Calculated properties

vacuum-separated HfO2 (110) slab containing 6 cation planes and constructed from the non-centrosymmetric orthorhombic structure (space group Pca2_1), polar along c, both faces bare | one-shot HSE06 on r2SCAN+rVV10 orbitals and geometries (remark: not checked against measurements; the k-mesh can miss a band edge) | ionization energy averaged over both surfaces: 6.64 eV | electron affinity averaged over both surfaces: 1.41 eV | theoretical Eg (counting any surface states): 5.23 eV